Simulation summary

Task: estimate the r²SCAN+rVV10 result for the rhombohedral Bi2GeTe4(0001)/cubic Cs2SnCl6(111) interface.
Answer: ideal work of separation 0.198 J m⁻², minimum interfacial distance 3.71 Å and interface dipole potential 0.187 eV

Task: estimate the r²SCAN+rVV10 result for the hexagonal Ti2AlC(0001)/cubic TiC(100) interface.
Answer: ideal work of separation 4.10 J m⁻², minimum interfacial distance 2.21 Å and Φ(Ti2AlC) − Φ(TiC) 0.220 eV

Task: estimate the r²SCAN+rVV10 result for the hexagonal CdS(10-10)/orthorhombic DyCl3(001) interface.
Answer: ideal work of separation 0.260 J m⁻², minimum interfacial distance 2.70 Å and interface dipole potential -0.322 eV

Task: estimate the r²SCAN+rVV10 result for the hexagonal Mg(0001)/cubic FeCo(110) interface, fit 2.
Answer: ideal work of separation 2.62 J m⁻², minimum interfacial distance 2.50 Å and Φ(Mg) − Φ(FeCo) -1.18 eV

Task: estimate the r²SCAN+rVV10 result for Immm LiC(101) on P63/mmc WSe2(0001).
Answer: ideal work of separation 0.278 J m⁻², minimum interfacial distance 3.02 Å and interface dipole potential -0.239 eV

Q: What does r²SCAN+rVV10 give for R-3m Ba3V2O8(01-12) on Fd-3m Ge(110)?
A: The ideal work of separation is 0.771 J m⁻², the minimum interfacial distance is 2.00 Å and the interface dipole potential is -2.27 eV.

Q: What does r²SCAN+rVV10 give for the cubic Li(100)/W(110) [Pm-3n] interface, fit 4?
A: The ideal work of separation is 2.56 J m⁻², the minimum interfacial distance is 2.65 Å and the Φ(Li) − Φ(W) is -1.63 eV.

Task: estimate the r²SCAN+rVV10 result for the trigonal Co2AlSi2(0001)/hexagonal MnAs(10-11) interface, fit 2.
Answer: ideal work of separation 2.16 J m⁻², minimum interfacial distance 2.41 Å and Φ(Co2AlSi2) − Φ(MnAs) 1.35 eV

Q: What does r²SCAN+rVV10 give for the cubic Pt(100)/tetragonal ZnAl2Te4(100) interface (remark: this method failed a lab check: work of separation)?
A: The ideal work of separation is 2.48 J m⁻².

Task: estimate the r²SCAN+rVV10 result for TiN(001) bonded to corundum-structured In2O3(01−12) (remark: this method failed a lab check: a work of adhesion's change between two substrates).
Answer: ideal work of separation 1.88 J m⁻², W_adh (upper limit 2 × metal surface energy) 1.88 J m⁻² and θc 86.9 °

Q: What does r²SCAN+rVV10 give for the rhombohedral CaPtF6(11-20)/cubic BaSnO3(100) interface?
A: The ideal work of separation is 0.708 J m⁻², the minimum interfacial distance is 2.06 Å and the interface dipole potential is 1.44 eV.

Task: estimate the r²SCAN+rVV10 result for the cubic GaAs(100)/tetragonal Ba4Sb2O(001) interface.
Answer: ideal work of separation 0.791 J m⁻², minimum interfacial distance 2.66 Å and interface dipole potential 1.37 eV

Task: estimate the r²SCAN+rVV10 result for the rhombohedral Ba3P2O8(01-15)/tetragonal CuInSe2(103) interface.
Answer: ideal work of separation 0.947 J m⁻², minimum interfacial distance 2.21 Å and interface dipole potential -1.62 eV

Q: What does r²SCAN+rVV10 give for the orthorhombic KCuO2(110)/hexagonal MoTe2(0001) interface?
A: The ideal work of separation is 0.241 J m⁻², the minimum interfacial distance is 3.37 Å and the interface dipole potential is -0.843 eV.

Q: What does r²SCAN+rVV10 give for the hexagonal Nd(0001)/orthorhombic TiSi(001) interface?
A: The ideal work of separation is 2.91 J m⁻², the minimum interfacial distance is 2.94 Å and the Φ(Nd) − Φ(TiSi) is -0.618 eV.

Q: What does r²SCAN+rVV10 give for P-3m1 Ag2F(10-10) on P-6m2 WC(10-10)?
A: The ideal work of separation is 1.68 J m⁻², the minimum interfacial distance is 2.32 Å and the Φ(Ag2F) − Φ(WC) is -0.429 eV.

Q: What does r²SCAN+rVV10 give for the hexagonal ScTe(10-10)/hexagonal Ru(10-10) interface?
A: The ideal work of separation is 2.29 J m⁻², the minimum interfacial distance is 2.47 Å and the Φ(ScTe) − Φ(Ru) is -1.30 eV.

Q: What does r²SCAN+rVV10 give for P63/mmc Mo2GaC(0001) on Pm-3m BaMoO3(100)?
A: The ideal work of separation is 3.21 J m⁻², the minimum interfacial distance is 2.08 Å and the Φ(Mo2GaC) − Φ(BaMoO3) is 1.51 eV.

Q: What does r²SCAN+rVV10 give for Fm-3m CdF2(110) on P63mc GaN(11-20), fit 3?
A: The ideal work of separation is 1.34 J m⁻², the minimum interfacial distance is 1.90 Å and the interface dipole potential is -1.15 eV.

Task: estimate the r²SCAN+rVV10 result for the cubic Nb3Ge(110)/cubic Cu(100) interface, fit 3.
Answer: ideal work of separation 3.82 J m⁻², minimum interfacial distance 2.57 Å and Φ(Nb3Ge) − Φ(Cu) -0.891 eV

Task: estimate the r²SCAN+rVV10 result for P-31c Ti3O(10-11) on Fm-3m Cu(110), fit 3.
Answer: ideal work of separation 3.81 J m⁻², minimum interfacial distance 2.46 Å and Φ(Ti3O) − Φ(Cu) -1.05 eV

Q: What does r²SCAN+rVV10 give for Ia-3 In2O3(110) on Ia-3 Y2O3(110)?
A: The ideal work of separation is 2.95 J m⁻², the minimum interfacial distance is 2.14 Å and the interface dipole potential is 1.45 eV.

Task: estimate the r²SCAN+rVV10 result for the tetragonal In(101)/cubic BAs(111)B interface (remark: this method failed a lab check: work of separation).
Answer: ideal work of separation 1.47 J m⁻²

Q: What does r²SCAN+rVV10 give for Fm-3m Ag(111) on P63mc MgTe(10-10) (remark: this method failed a lab check: work of separation)?
A: The ideal work of separation is 0.832 J m⁻².

Q: What does r²SCAN+rVV10 give for the HfO2(110) [Pca21]/trigonal Ba3MgNb2O9(11-20) interface?
A: The ideal work of separation is 1.83 J m⁻², the minimum interfacial distance is 1.98 Å and the interface dipole potential is -0.476 eV.

Q: What does r²SCAN+rVV10 give for the cubic Th(111)/hexagonal Hf(0001) interface?
A: The ideal work of separation is 2.93 J m⁻², the minimum interfacial distance is 3.00 Å and the Φ(Th) − Φ(Hf) is -1.02 eV.

Q: What does r²SCAN+rVV10 give for the orthorhombic NiSi(001)/monoclinic GdTaO4(001) interface (remark: this method failed a lab check: work of separation)?
A: The ideal work of separation is 1.44 J m⁻².

Task: estimate the r²SCAN+rVV10 result for the cubic Co(100)/orthorhombic ZnAs(100) interface (remark: this method failed a lab check: work of separation).
Answer: ideal work of separation 2.12 J m⁻²

Task: estimate the r²SCAN+rVV10 result for the orthorhombic Ru4Si3(001)/TaN(11-20) [P-6m2] interface, fit 2.
Answer: ideal work of separation 3.71 J m⁻², minimum interfacial distance 2.03 Å and Φ(Ru4Si3) − Φ(TaN) -0.00952 eV

Task: estimate the r²SCAN+rVV10 result for Pm-3m SrTiO3(100) on P-421m BaTe3(001).
Answer: ideal work of separation 0.370 J m⁻², minimum interfacial distance 2.22 Å and interface dipole potential -1.89 eV

Task: estimate the r²SCAN+rVV10 result for the tetragonal Mo2B(101)/cubic Cu(111) interface, fit 4.
Answer: ideal work of separation 3.72 J m⁻², minimum interfacial distance 2.15 Å and Φ(Mo2B) − Φ(Cu) -0.828 eV

Task: estimate the r²SCAN+rVV10 result for RuAl(110) on MgO(110) (rock salt structure) (remark: this method failed a lab check: a work of adhesion's change between two substrates).
Answer: ideal work of separation 2.23 J m⁻², W_adh (upper limit 2 × metal surface energy) 2.23 J m⁻² and θc 100 °